clean GaP(001)-2×4 mixed-dimer model, reaction H2O(g) → OH* + H* (dissociative adsorption; OH goes to the Ga atom and H to the P atom) at the two atoms of one dimer (bare Ga and bare P), 2.36 nm² supercell by r2SCAN+rVV10 -> newly formed O–Ga bond distance in the final state 1.82 angstrom, newly formed H–P bond distance in the final state 1.41 angstrom